Simulation summary

Calculations on GeIr2O7 in C2/c with r²SCAN yield a formation energy from the elements of -1.06 eV atom⁻¹.

With r²SCAN, we obtain for Mo5Si2 in Pm a crystallographic density Dx of 8.73 g cm⁻³, an energy above the lowest-energy combination of other phases of 42 meV atom⁻¹, an E_coh of 5.66 eV atom⁻¹ and a DOS at EF of 0.46 per eV per atom.

Calculations on Sr4Ti4O11 in Amm2 with r²SCAN yield an incompressibility of 163 GPa.

With r2SCAN+U, we obtain for V2Si2O7 in P-1 a volume per atom of 10.8 Å³ per atom.

With r2SCAN+rVV10, we obtain for Mn2Au3Sb3 in P63cm a crystallographic density Dx of 9.74 g cm⁻³, an energy above the lowest-energy combination of other phases of 121 meV atom⁻¹, an E_coh of 3.42 eV atom⁻¹ and a DOS at EF of 0.34 per eV per atom.

With r²SCAN, we obtain for the (031) surface of TaRe4C5 in Amm2 a surface energy per unit area of 3.27 J/m².

Calculations on Ba3PbTe4 in Pm-3m with HSE06 with spin-orbit coupling yield a difference between the direct and fundamental band gaps (HSE06+SOC) of 0.40 eV and a spin–orbit lowering of the HSE06 gap Eg of 1.35 eV.

Calculations on AgMnSbO4F2 in P21/c with r2SCAN+U yield a maximum local magnetic moment of 2.56 μ_B, a saturation magnetisation μ_0M_s of 0.00 T and an energy of the lowest non-ferromagnetic order relative to the ferromagnetic state of -3 meV per magnetic atom.

With r²SCAN, we obtain for Zn4In2O6(O2) in P2/m a crystallographic density Dx of 6.09 g cm⁻³, an energy above the lowest-energy combination of other phases of 158 meV atom⁻¹ and an E_coh of 3.83 eV atom⁻¹.

Calculations on Re3Tc5OsGe in Pmn21 with r²SCAN yield a shear modulus μ of 127 GPa and a Young's modulus E of 339 GPa.

With r²SCAN, we obtain for Nd2Zr3N3 in P4/nmm a crystallographic density Dx of 7.34 g cm⁻³, an energy above the lowest-energy combination of other phases of 56 meV atom⁻¹ and a DOS at EF of 0.58 per eV per atom.

With r2SCAN+U, we obtain for CsCr2OsO6 in P312 an incompressibility of 58 GPa.